We ran r2SCAN+rVV10 on orthorhombic Mn₁₃Zn₁₀CuTe₂₄ in C222, no. 21 and found that its rigidity modulus is 15 GPa and its Young's modulus E is 40 GPa.